TiO2(110) (P42/mnm) covered by ε-GaSe(0001) by r²SCAN+rVV10 => separation work 0.266 J/m2, minimum atom–atom distance between film and substrate 3.06 Å, interface dipole potential -0.123 eV
Au(110) covered by MnSb(10-10) by r²SCAN+rVV10 => separation work 1.86 J/m2, minimum atom–atom distance between film and substrate 2.69 Å, ΔΦ (film relative to the substrate) -0.394 eV
triclinic HfZrO4(001) [baddeleyite (001)] covered by Nb3B4(001) by r²SCAN+rVV10 (remark: this method failed a lab check: work of separation) => separation work 2.55 J/m2
MgO(100) covered by rhombohedral CuAlO2(01-12) by r²SCAN+rVV10 => separation work 1.77 J/m2, minimum atom–atom distance between film and substrate 1.96 Å, interface dipole potential 1.70 eV
ferroelectric orthorhombic ZrO2(100) covered by ZrB2(11-20) by r²SCAN+rVV10 (remark: this method failed a lab check: work of separation) => separation work 2.39 J/m2
Fm-3m BaSe(100) on I-42d CuInS2(110) by r²SCAN+rVV10 => separation work 0.524 J/m2, minimum atom–atom distance between film and substrate 2.48 Å, interface dipole potential -1.54 eV
Nd2O3(0001) covered by tetragonal PbTiO3(100) by r²SCAN+rVV10 => separation work 1.40 J/m2, minimum atom–atom distance between film and substrate 1.85 Å, interface dipole potential -0.110 eV
VRh3(100) covered by Nb3Ge(100) by r²SCAN+rVV10 => separation work 5.11 J/m2, minimum atom–atom distance between film and substrate 2.50 Å, ΔΦ (film relative to the substrate) -0.944 eV